Crystal  Symmetry  Case  Theory  Remark  Result  experiment
Mg6BSi2  P-62m  -  SevenNet-l3i5 (machine-learned potential)  without LO-TO splitting  highest phonon wavenumber at q = 0 (without LO–TO splitting) 389 1/cm  -
half-Heusler VFeSb  -  lattice parameters set to NbFeSb values  GGA-PBE  -  net spin moment 0.00 Bohr magnetons per atom  -
Eu2Pd5Ge4  Cmce  -  PBE+U  -  volume 20.3 Å³/atom  -
CoSb3  Im-3  -  GGA-PBE  -  unit-cell edge length a 9.111 Å; volumetric mass density 7.452 g/cm3; average nearest-neighbor distance ⟨dNN⟩ 2.539 Å  a = 9.039 Å (skutterudite, 298 K), density = 7.64 g/cm³ (skutterudite, 298 K, X-ray density)
PbOsAs2  R3m  at 4 GPa  GGA-PBE  -  electronic DOS in a window of about ±0.2 eV centered on the Fermi energy 0.692 states/eV per atom; Fermi velocity averaged over the Fermi surface 4.429 10⁵ m/s  -
Sn4S7Se  Pm  -  r²SCAN+rVV10  doubtful: it includes the strain energy of another functional's geometry  E_f -0.57 eV/atom  -
WMoO6  P4mm  -  PET-OMAD-S (machine-learned potential)  -  volume 13.9 Å³/atom  -
La2FeAlO6  P4/mmm  -  GGA-PBEsol  -  unit-cell edge length a 3.777 Å; c 7.614 Å; volumetric mass density 6.981 g/cm3; average nearest-neighbor distance ⟨dNN⟩ 2.041 Å; minimum first-shell coordination distance d_min of Al 1.876 Å; maximum first-shell bond length around aluminum 1.888 Å  -
InGaS2  P-6m2  on the lattice of InGaSe2  MACE-MPA-0+D3(BJ) (machine-learned potential)  -  lowest ω_opt(Γ) (< 0 if imaginary) 14.35 1/cm  -
NaFeF3  Cmcm  in the ferromagnetic phase  PBE+U  -  computed band gap Eg 2.37 eV  -
Co3Au3Sn2  R-3m  -  GGA-PBEsol  -  volume 16.4 Å³/atom  -
TaWSe4  -  sheet, +0.5% uniaxial strain in its plane, at right angles to a shortest lattice vector  GGA-PBEsol  -  electronic DOS in a window of about ±0.2 eV centered on the Fermi energy 0.537 states/eV per atom  -